Simulation summary

Compound  Space group  System  Functional  Remark  Energy per atom referenced to the Cm-ordered phase with 68% unlike pairs [meV atom⁻¹]
triclinic Cu2HgAl2S5  P1  ordering with Cm symmetry, 37% of pairs unlike  revPBE0  doubtful: it includes the strain energy of another functional's geometry  114.0